crystal; case; theory; remark; energy with respect to surface-adsorbed H [eV]
subsurface interstitial H beneath the ferromagnetic Co(0001) surface; the most weakly bound atom of an adsorbed layer of 14.7 H atoms/nm² (7 per cell), with the others left on the surface, most stable site up to 2.15 Å deep; r2SCAN+rVV10 on rescaled rev-vdW-DF2 geometries; the same calculation in rev-vdW-DF2 missed its lab check on pure metals; 0.59
subsurface interstitial H under the TiN(100) surface; 1.4 H atoms/nm², most stable site up to 2.15 Å deep; r2SCAN+rVV10 on rescaled rev-vdW-DF2 geometries; "the same calculation in rev-vdW-DF2 missed its lab check on pure metals; reference state: run without spin, though it may be magnetic"; 2.00
interstitial hydrogen in the subsurface region of stepped Rh(211); the most weakly bound atom of an adsorbed layer of 9.9 H atoms/nm² (7 per cell), with the others left on the surface, most stable site 2.15 to 4.3 Å deep; BEEF-vdW on rescaled rev-vdW-DF2 geometries; the same calculation in rev-vdW-DF2 missed its lab check on pure metals; 0.65
subsurface interstitial H under the Ni/Si-terminated NiSi(010) surface; axes b < a < c, the most weakly bound atom of an adsorbed layer of 10.4 H atoms/nm² (6 per cell), with the others left on the surface, most stable site 2.15 to 4.3 Å deep; r2SCAN+rVV10 on rescaled rev-vdW-DF2 geometries; the same calculation in rev-vdW-DF2 missed its lab check on pure metals; 1.08